Relaxed structures from a DFT study of interstitial H in a stack of monoclinic HfO2(001) between TiN(111) electrodes

They can include metastable forms and reference structures, such as a clean host or a free molecule. Learned potentials proposed many of the starting structures, and made any amorphous part.

A periodic cell (HHf72N60O144Ti80, net moment 0.5 μB), relaxed in r2SCAN:
357
Lattice="15.3412 0 0 0 10.3626 0 -0.6477 1.15 25.4566" pbc="T T T"
Ti 14.104 2.774 0
Ti 4.836 7.966 0.013
Ti 9.415 0.122 0.14
Ti 0.28 0.221 0.082
Ti 6.431 0.172 0.078
Ti 1.741 2.72 0.115
Ti 4.872 2.703 0.061
Ti 7.949 2.799 0.089
Ti 9.409 5.34 0.109
Ti 0.242 5.399 0.101
Ti 1.735 7.936 0.121
Ti 7.853 7.934 0.051
N 9.467 8.694 0.924
N 1.844 1.001 1.144
N 11.026 1.017 1.126
N 14.071 1.051 1.136
N 3.334 3.597 1.137
N 6.391 3.629 1.144
N 12.544 3.649 1.124
N 1.827 6.181 1.119
N 4.839 6.19 1.124
N 11.017 6.204 1.106
N 14.036 6.235 1.135
N 0.228 8.808 1.148
N 12.527 8.825 1.105
N 4.846 1.008 1.159
N 7.921 1.034 1.224
N 0.256 3.616 1.161
N 9.488 3.602 1.167
N 7.92 6.214 1.174
N 3.315 8.776 1.164
N 6.395 8.775 1.175
Ti 3.33 1.841 2.339
Ti 12.547 1.876 2.288
Ti 1.817 4.485 2.338
Ti 4.853 4.458 2.301
Ti 11.027 4.484 2.31
Ti 14.049 4.476 2.314
Ti 3.32 7.029 2.314
Ti 12.54 7.05 2.27
Ti 4.86 9.648 2.341
Ti 1.809 9.659 2.341
Ti 10.99 9.654 2.341
Ti 14.048 9.658 2.304
Ti 0.266 1.881 2.388
Ti 6.413 1.893 2.38
Ti 9.445 1.919 2.382
Ti 7.909 4.49 2.366
Ti 6.39 7.035 2.364
Ti 0.246 7.076 2.366
Ti 9.456 7.122 2.368
Ti 7.982 9.614 2.393
H 9.47 8.807 2.819
N 12.518 0.168 3.558
N 1.792 2.729 3.599
N 4.854 2.738 3.587
N 7.932 2.766 3.619
N 11.012 2.77 3.587
N 14.055 2.755 3.57
N 0.256 5.329 3.584
N 3.321 5.328 3.581
N 6.38 5.326 3.591
N 9.472 5.351 3.594
N 12.534 5.352 3.562
N 1.789 7.91 3.596
N 4.848 7.912 3.585
N 7.849 7.878 3.646
N 11.08 7.898 3.612
N 14.056 7.939 3.565
N 0.251 10.507 3.587
N 3.32 10.505 3.593
N 6.402 10.508 3.594
N 9.477 0.244 3.654
Ti 4.846 0.994 4.831
Ti 7.923 1.04 4.834
Ti 14.065 1.034 4.812
Ti 0.263 3.625 4.81
Ti 3.309 3.584 4.813
Ti 6.394 3.602 4.829
Ti 12.529 3.609 4.827
Ti 1.771 6.177 4.845
Ti 4.838 6.168 4.815
Ti 7.917 6.213 4.839
Ti 11.005 6.225 4.846
Ti 14.072 6.216 4.808
Ti 0.261 8.805 4.807
Ti 3.307 8.762 4.824
Ti 6.383 8.78 4.835
Ti 12.536 8.783 4.822
Ti 1.776 0.993 4.854
Ti 10.998 1.059 4.854
Ti 9.458 3.62 4.871
Ti 9.452 8.798 4.888
N 0.255 1.847 6.026
N 3.322 1.851 6.031
N 6.389 1.858 6.02
N 9.481 1.894 6.033
N 12.496 1.932 6.046
N 1.799 4.43 6.03
N 4.837 4.486 6.001
N 11.005 4.491 6.039
N 14.074 4.471 6.003
N 0.256 7.028 6.026
N 3.323 7.031 6.028
N 6.381 7.035 6.023
N 9.483 7.066 6.022
N 12.501 7.11 6.047
N 1.797 9.612 6.034
N 4.835 9.667 6.003
N 11.005 9.672 6.033
N 14.074 9.651 6.003
N 7.909 4.465 6.057
N 7.908 9.645 6.055
Ti 1.777 2.704 7.147
Ti 14.081 2.711 7.098
Ti 4.891 2.772 7.071
Ti 6.393 5.289 7.136
Ti 9.448 5.377 7.135
Ti 12.61 5.364 7.077
Ti 1.775 7.883 7.146
Ti 14.085 7.893 7.102
Ti 4.889 7.951 7.075
Ti 6.395 10.47 7.13
Ti 12.607 10.546 7.077
Ti 9.447 10.557 7.136
Ti 7.917 2.694 7.205
Ti 0.251 5.244 7.159
Ti 3.338 5.298 7.181
Ti 7.92 7.866 7.203
Ti 0.246 10.426 7.162
Ti 3.341 10.477 7.183
Ti 11.002 2.837 7.274
Ti 11.001 8.016 7.272
O 13.946 1.06 8.439
O 3.343 3.43 8.391
O 13.947 6.239 8.44
O 3.342 8.612 8.392
O 6.252 3.529 8.47
O 6.261 8.713 8.466
O 7.921 0.882 8.553
O 0.423 3.532 8.556
O 7.913 6.068 8.555
O 0.423 8.716 8.557
O 11.204 2.873 9.298
O 11.204 8.052 9.295
Hf 4.235 1.771 9.642
Hf 4.23 6.949 9.643
Hf 9.52 1.874 9.689
Hf 9.519 7.054 9.689
Hf 2.16 4.518 9.81
Hf 2.161 9.7 9.811
Hf 15.006 2.066 9.868
Hf 7.285 4.514 9.943
Hf 12.24 4.474 9.877
Hf 15.006 7.248 9.869
Hf 7.284 9.694 9.944
Hf 12.239 9.653 9.877
O 5.597 0.489 10.32
O 5.596 5.672 10.322
O 10.641 5.551 10.416
O 10.639 10.729 10.413
O 0.566 5.577 10.461
O 0.566 10.758 10.462
O 13.777 3.402 10.834
O 13.776 8.583 10.837
O 8.739 3.336 10.948
O 8.739 8.517 10.949
O 3.539 3.314 10.975
O 3.539 8.495 10.976
O 3.159 0.714 11.183
O 8.287 0.767 11.239
O 13.495 0.832 11.201
O 3.157 5.894 11.187
O 8.287 5.948 11.242
O 13.496 6.013 11.203
O 0.988 3.201 11.394
O 0.988 8.382 11.396
O 6.307 3.544 11.598
O 6.308 8.726 11.602
O 11.481 3.656 11.861
O 11.48 8.835 11.862
Hf 4.727 4.777 12.134
Hf 14.915 4.774 12.136
Hf 4.725 9.957 12.134
Hf 14.914 9.955 12.136
Hf 9.84 4.807 12.223
Hf 9.838 9.988 12.222
Hf 2.43 2.205 12.546
Hf 2.429 7.386 12.55
Hf 7.566 2.229 12.574
Hf 12.679 2.221 12.564
Hf 7.566 7.41 12.577
Hf 12.678 7.401 12.567
O 5.954 1.002 12.946
O 5.957 6.181 12.949
O 0.881 0.894 12.998
O 11.034 1.08 12.955
O 0.881 6.074 13.002
O 11.037 6.258 12.962
O 4.022 3.314 13.523
O 14.265 3.274 13.497
O 4.022 8.496 13.525
O 14.265 8.456 13.502
O 9.138 3.307 13.573
O 9.139 8.488 13.578
O 13.816 0.624 13.812
O 3.578 0.675 13.781
O 8.683 0.669 13.824
O 13.816 5.805 13.815
O 3.58 5.859 13.786
O 8.687 5.853 13.831
O 1.609 3.03 14.277
O 1.609 8.209 14.281
O 6.746 3.002 14.35
O 6.748 8.18 14.356
O 11.963 2.873 14.497
O 11.963 8.052 14.499
Hf 0.008 1.747 14.763
Hf 5.126 1.771 14.764
Hf 10.251 1.768 14.804
Hf 0.006 6.931 14.767
Hf 10.253 6.948 14.812
Hf 5.127 6.954 14.77
Hf 2.893 4.374 15.176
Hf 8.015 4.371 15.208
Hf 13.139 4.354 15.218
Hf 13.14 9.534 15.219
Hf 2.894 9.555 15.178
Hf 8.017 9.551 15.211
O 11.436 5.457 15.529
O 11.436 10.634 15.518
O 1.275 5.583 15.584
O 6.37 5.563 15.573
O 6.369 10.738 15.566
O 1.27 10.753 15.58
O 14.709 3.248 16.147
O 4.455 3.259 16.137
O 4.455 8.438 16.14
O 9.585 3.26 16.179
O 9.589 8.438 16.191
O 14.712 8.429 16.16
O 4.006 5.901 16.423
O 9.114 5.909 16.435
O 14.239 5.913 16.434
O 4.004 11.083 16.406
O 9.114 11.089 16.413
O 14.242 11.09 16.428
O 2.104 3.619 16.988
O 7.202 3.6 16.998
O 2.108 8.798 17.001
O 7.214 8.783 17.017
O 12.411 3.715 17.132
O 12.411 8.894 17.13
Hf 0.465 4.814 17.406
Hf 5.566 4.794 17.398
Hf 10.687 4.802 17.413
Hf 0.461 9.987 17.41
Hf 5.561 9.971 17.392
Hf 10.681 9.972 17.399
Hf 3.329 2.208 17.806
Hf 8.453 2.208 17.815
Hf 13.596 2.209 17.833
Hf 3.329 7.385 17.822
Hf 8.462 7.388 17.84
Hf 13.588 7.394 17.852
O 11.863 1.126 18.092
O 11.858 6.323 18.11
O 1.678 1.046 18.171
O 6.82 0.987 18.214
O 1.688 6.215 18.197
O 6.824 6.172 18.226
O -0.19 3.333 18.774
O 4.892 3.316 18.761
O 10.011 3.307 18.778
O -0.19 8.513 18.806
O 4.894 8.496 18.766
O 10.018 8.501 18.805
O 9.553 5.841 19.038
O 4.446 11.039 19.026
O 9.533 11.01 18.998
O 4.452 5.859 19.061
O 14.681 5.858 19.056
O 14.677 11.025 19.055
O 2.543 2.946 19.636
O 7.627 2.976 19.602
O 2.542 8.117 19.659
O 7.645 8.141 19.651
O 12.88 2.814 19.757
O 12.861 8.018 19.781
Hf 11.151 1.723 19.985
Hf 6.016 1.76 20.015
Hf 6.033 6.926 20.04
Hf 11.139 6.925 20.027
Hf 0.887 1.78 20.052
Hf 0.879 6.964 20.074
Hf 3.728 4.38 20.429
Hf 8.905 4.351 20.436
Hf 14.025 4.373 20.443
Hf 3.734 9.564 20.412
Hf 8.888 9.58 20.436
Hf 14.029 9.556 20.478
O 12.315 5.45 20.666
O 12.313 10.601 20.69
O 2.106 5.56 20.818
O 2.113 10.733 20.781
O 7.252 10.758 20.948
O 7.29 5.584 20.951
O 10.552 3.292 21.316
O 0.213 3.227 21.417
O 5.293 3.225 21.37
O 5.316 8.413 21.367
O 10.462 8.456 21.401
O 0.2 8.398 21.482
O 9.948 11.07 21.54
O 4.878 11.053 21.641
O 4.914 5.832 21.711
O -0.266 5.859 21.709
O 9.957 5.875 21.653
O -0.263 11.044 21.687
O 8.097 3.461 22.16
O 2.935 3.662 22.238
O 8.006 8.705 22.281
O 2.994 8.88 22.267
O 13.275 3.841 22.369
O 13.278 9.063 22.491
Hf 6.431 4.59 22.619
Hf 6.336 9.851 22.632
Hf 1.272 4.752 22.721
Hf 11.532 4.773 22.678
Hf 1.32 9.947 22.74
Hf 11.457 9.937 22.685
Hf 14.057 2.043 22.857
Hf 4.027 2.141 22.943
Hf 9.68 2.303 22.936
Hf 4.103 7.32 22.928
Hf 14.089 7.262 22.915
Hf 9.404 7.444 22.934
O 12.126 1.475 23.088
O 12.185 6.61 23.167
O 2.25 1.264 23.328
O 2.473 6.276 23.323
O 5.657 3.119 24.067
O 7.35 5.634 24.15
O 5.703 8.315 24.086
O -0.117 3.075 24.192
O 7.217 10.788 24.219
O 10.131 10.954 24.217
O 4.488 10.816 24.261
O 8.709 2.97 24.533
Ti 11.932 1.301 25.246
Ti 2.646 6.419 25.337
Ti 11.939 6.487 25.266
Ti 2.679 1.199 25.359
Ti 10.383 3.904 25.422
Ti 10.385 9.089 25.387
Ti 13.437 9.13 25.403
Ti 5.76 6.51 25.451

A periodic cell (HHf72N60O144Ti80, net moment 0.4 μB), relaxed in r2SCAN:
357
Lattice="15.3412 0 0 0 10.3626 0 -0.6477 1.15 25.4566" pbc="T T T"
Ti 4.87 2.703 0.05
Ti 4.849 7.959 0.008
Ti 9.404 0.081 0.136
Ti 0.282 0.215 0.074
Ti 6.443 0.167 0.075
Ti 1.737 2.719 0.106
Ti 7.947 2.776 0.087
Ti 9.41 5.326 0.104
Ti 0.24 5.402 0.097
Ti 1.738 7.935 0.114
Ti 7.896 7.945 0.066
N 1.847 0.998 1.134
N 4.844 1.005 1.14
N 11.037 1.016 1.121
N 14.076 1.048 1.13
N 3.334 3.596 1.129
N 6.393 3.626 1.132
N 12.548 3.646 1.117
N 1.828 6.18 1.113
N 4.844 6.189 1.117
N 11.022 6.195 1.101
N 14.035 6.236 1.132
N 0.228 8.803 1.141
N 12.531 8.82 1.099
N 7.932 1.026 1.228
N 0.256 3.617 1.153
N 9.49 3.592 1.166
N 7.925 6.199 1.167
N 9.47 8.742 1.187
N 3.319 8.77 1.153
N 6.403 8.77 1.173
Ti 3.328 1.842 2.328
Ti 12.559 1.877 2.283
Ti 1.821 4.485 2.331
Ti 4.856 4.458 2.292
Ti 11.032 4.476 2.308
Ti 14.051 4.478 2.308
Ti 3.327 7.026 2.304
Ti 12.535 7.049 2.268
Ti 9.466 7.068 2.346
Ti 4.854 9.649 2.33
Ti 1.809 9.654 2.334
Ti 11.029 9.665 2.336
Ti 14.053 9.656 2.299
Ti 0.272 1.88 2.38
Ti 6.406 1.893 2.374
Ti 9.462 1.905 2.374
Ti 7.915 4.476 2.356
Ti 6.406 7.023 2.355
Ti 0.248 7.075 2.362
Ti 7.933 9.637 2.397
N 6.306 0.186 3.553
N 9.578 0.193 3.561
N 12.542 0.171 3.559
N 1.794 2.729 3.593
N 4.85 2.74 3.578
N 7.938 2.737 3.617
N 11.022 2.762 3.578
N 14.062 2.755 3.563
N 0.259 5.329 3.578
N 3.327 5.327 3.575
N 6.389 5.318 3.582
N 9.48 5.321 3.596
N 12.531 5.355 3.555
N 7.933 7.829 3.571
N 1.794 7.907 3.589
N 4.871 7.913 3.582
N 11 7.933 3.586
N 14.049 7.938 3.557
N 0.257 10.505 3.58
N 3.314 10.504 3.584
H 7.944 9.665 4.382
Ti 1.777 0.993 4.846
Ti 4.842 0.989 4.824
Ti 7.92 0.982 4.822
Ti 11.016 1.045 4.847
Ti 14.073 1.031 4.805
Ti 0.266 3.623 4.805
Ti 3.316 3.586 4.807
Ti 6.404 3.592 4.82
Ti 12.532 3.609 4.821
Ti 1.776 6.174 4.836
Ti 4.846 6.166 4.807
Ti 7.934 6.196 4.837
Ti 10.999 6.216 4.847
Ti 14.073 6.215 4.799
Ti 0.264 8.802 4.802
Ti 3.318 8.761 4.817
Ti 6.431 8.797 4.827
Ti 12.531 8.786 4.818
Ti 9.46 3.604 4.859
Ti 9.44 8.805 4.864
N 0.26 1.845 6.02
N 6.402 1.85 6.019
N 3.325 1.853 6.025
N 9.484 1.878 6.013
N 12.504 1.929 6.04
N 1.803 4.432 6.025
N 4.843 4.483 5.991
N 11.01 4.481 6.031
N 14.077 4.471 5.997
N 0.258 7.028 6.018
N 3.329 7.03 6.02
N 6.389 7.032 6.01
N 9.482 7.064 6.025
N 12.499 7.105 6.034
N 1.8 9.609 6.025
N 14.077 9.647 5.997
N 4.841 9.659 5.995
N 11.003 9.666 6.031
N 7.918 4.452 6.05
N 7.921 9.609 6.304
Ti 1.78 2.706 7.139
Ti 14.086 2.711 7.091
Ti 4.896 2.776 7.068
Ti 6.401 5.269 7.126
Ti 9.455 5.343 7.136
Ti 12.611 5.36 7.07
Ti 1.781 7.882 7.137
Ti 4.9 7.947 7.068
Ti 14.08 7.887 7.091
Ti 6.362 10.482 7.146
Ti 12.617 10.541 7.076
Ti 9.476 10.57 7.146
Ti 7.933 2.689 7.21
Ti 0.253 5.246 7.151
Ti 3.343 5.298 7.173
Ti 7.921 7.83 7.218
Ti 0.249 10.428 7.155
Ti 3.336 10.48 7.18
Ti 11.01 2.831 7.272
Ti 11.004 8.007 7.266
O 13.957 1.06 8.43
O 3.347 3.436 8.387
O 13.955 6.241 8.431
O 3.338 8.609 8.383
O 6.252 3.528 8.466
O 6.232 8.685 8.504
O 7.932 0.875 8.582
O 0.43 3.533 8.551
O 7.917 6.061 8.558
O 0.431 8.709 8.551
O 11.21 2.868 9.297
O 11.205 8.044 9.295
Hf 4.23 1.774 9.639
Hf 4.253 6.965 9.64
Hf 9.517 1.883 9.697
Hf 9.516 7.056 9.694
Hf 2.165 4.528 9.805
Hf 2.161 9.702 9.805
Hf 15.007 2.07 9.864
Hf 7.291 4.509 9.939
Hf 12.238 4.473 9.874
Hf 15.003 7.252 9.866
Hf 12.23 9.65 9.876
Hf 7.277 9.691 9.955
O 5.594 0.492 10.318
O 5.602 5.671 10.318
O 10.636 5.545 10.412
O 10.631 10.727 10.412
O 0.569 5.584 10.457
O 0.564 10.759 10.456
O 13.777 3.405 10.83
O 13.774 8.585 10.835
O 3.537 3.32 10.972
O 8.741 3.337 10.958
O 3.541 8.502 10.972
O 8.737 8.515 10.955
O 3.154 0.719 11.18
O 13.493 0.834 11.198
O 3.166 5.904 11.178
O 8.286 5.948 11.246
O 13.495 6.016 11.2
O 8.284 0.767 11.252
O 0.987 3.205 11.389
O 0.988 8.384 11.392
O 6.306 3.543 11.597
O 6.306 8.732 11.617
O 11.481 3.658 11.863
O 11.477 8.836 11.862
Hf 4.729 4.779 12.129
Hf 14.915 4.776 12.131
Hf 4.72 9.963 12.136
Hf 14.913 9.958 12.131
Hf 9.84 4.808 12.226
Hf 9.836 9.99 12.227
Hf 2.427 2.21 12.543
Hf 2.428 7.388 12.545
Hf 7.564 2.231 12.578
Hf 12.678 2.222 12.563
Hf 7.566 7.41 12.583
Hf 12.677 7.403 12.566
O 5.95 1.006 12.947
O 0.878 0.898 12.994
O 11.032 1.083 12.956
O 0.88 6.076 12.998
O 5.955 6.182 12.95
O 11.035 6.262 12.961
O 4.021 3.316 13.521
O 14.264 3.277 13.494
O 4.02 8.498 13.524
O 14.264 8.458 13.499
O 9.137 3.309 13.578
O 9.138 8.49 13.583
O 13.813 0.625 13.811
O 3.574 0.677 13.779
O 8.683 0.671 13.832
O 13.815 5.807 13.813
O 3.578 5.86 13.783
O 8.686 5.855 13.835
O 1.607 3.032 14.276
O 1.607 8.21 14.278
O 6.745 3.003 14.355
O 6.748 8.178 14.364
O 11.962 2.874 14.498
O 11.962 8.054 14.499
Hf 0.006 1.749 14.761
Hf 5.123 1.773 14.765
Hf 10.25 1.77 14.809
Hf 0.004 6.933 14.765
Hf 5.124 6.954 14.77
Hf 10.252 6.951 14.814
Hf 2.891 4.377 15.173
Hf 8.014 4.372 15.212
Hf 13.137 4.356 15.217
Hf 13.138 9.537 15.219
Hf 2.89 9.557 15.177
Hf 8.015 9.552 15.216
O 11.434 5.458 15.53
O 11.434 10.635 15.522
O 1.271 5.584 15.582
O 6.367 5.563 15.574
O 6.367 10.739 15.568
O 1.266 10.753 15.577
O 14.705 3.249 16.145
O 4.451 3.261 16.136
O 4.452 8.44 16.14
O 9.583 3.261 16.184
O 9.588 8.438 16.195
O 14.709 8.43 16.159
O 4.003 5.903 16.421
O 9.112 5.911 16.438
O 14.235 5.915 16.433
O 4.001 11.085 16.404
O 9.113 11.09 16.42
O 14.238 11.091 16.428
O 2.1 3.621 16.986
O 7.2 3.602 17.003
O 2.105 8.8 17
O 7.213 8.786 17.022
O 12.408 3.716 17.133
O 12.408 8.895 17.132
Hf 0.461 4.814 17.405
Hf 5.563 4.796 17.399
Hf 10.685 4.802 17.416
Hf 0.457 9.987 17.41
Hf 5.558 9.972 17.392
Hf 10.677 9.972 17.405
Hf 3.325 2.209 17.804
Hf 8.452 2.208 17.821
Hf 13.592 2.209 17.835
Hf 3.325 7.386 17.821
Hf 8.46 7.39 17.845
Hf 13.585 7.394 17.853
O 11.86 1.124 18.099
O 11.854 6.325 18.113
O 1.673 1.048 18.169
O 6.819 0.985 18.218
O 1.682 6.217 18.195
O 6.82 6.175 18.228
O -0.195 3.334 18.774
O 4.889 3.317 18.761
O 10.01 3.308 18.782
O -0.194 8.514 18.806
O 4.891 8.496 18.767
O 10.014 8.502 18.811
O 9.55 5.841 19.041
O 4.442 11.039 19.021
O 9.529 11.01 19.008
O 4.448 5.86 19.06
O 14.677 5.858 19.056
O 14.672 11.025 19.057
O 2.54 2.946 19.634
O 7.625 2.975 19.607
O 2.538 8.116 19.657
O 7.641 8.142 19.657
O 12.876 2.813 19.759
O 12.857 8.02 19.786
Hf 11.148 1.72 19.992
Hf 6.013 1.758 20.016
Hf 6.029 6.929 20.042
Hf 11.134 6.926 20.031
Hf 0.884 1.781 20.052
Hf 0.876 6.964 20.073
Hf 3.726 4.379 20.426
Hf 8.903 4.351 20.439
Hf 14.02 4.373 20.444
Hf 3.732 9.565 20.41
Hf 8.875 9.584 20.449
Hf 14.026 9.558 20.482
O 12.309 5.449 20.667
O 12.313 10.604 20.703
O 2.102 5.558 20.813
O 2.108 10.73 20.778
O 7.287 5.583 20.95
O 7.245 10.763 20.964
O 10.547 3.289 21.322
O 0.208 3.227 21.415
O 5.294 3.228 21.37
O 5.317 8.419 21.371
O 10.455 8.456 21.409
O 0.195 8.397 21.482
O 4.87 11.057 21.63
O 9.947 11.064 21.551
O 4.911 5.835 21.708
O -0.269 5.858 21.707
O 9.949 5.877 21.657
O -0.265 11.044 21.689
O 8.098 3.464 22.167
O 2.933 3.66 22.234
O 7.995 8.71 22.295
O 2.991 8.876 22.264
O 13.269 3.841 22.371
O 13.278 9.067 22.505
Hf 6.431 4.594 22.618
Hf 1.273 4.752 22.716
Hf 11.525 4.774 22.678
Hf 1.319 9.946 22.738
Hf 6.315 9.858 22.657
Hf 11.452 9.928 22.698
Hf 14.045 2.04 22.856
Hf 4.034 2.143 22.938
Hf 9.673 2.297 22.941
Hf 4.103 7.321 22.926
Hf 14.083 7.259 22.913
Hf 9.396 7.45 22.939
O 12.113 1.47 23.1
O 12.178 6.615 23.163
O 2.263 1.257 23.325
O 2.475 6.275 23.317
O 5.667 3.117 24.064
O 7.359 5.629 24.149
O 5.721 8.303 24.087
O -0.121 3.068 24.188
O 4.531 10.795 24.228
O 7.253 10.786 24.235
O 10.12 10.931 24.235
O 8.716 2.956 24.543
Ti 11.931 1.305 25.245
Ti 2.677 1.197 25.349
Ti 2.65 6.419 25.332
Ti 11.92 6.499 25.267
Ti 10.384 3.897 25.416
Ti 13.458 3.923 25.449
Ti 5.776 6.516 25.445
Ti 10.339 9.104 25.408
Ti 13.431 9.129 25.401
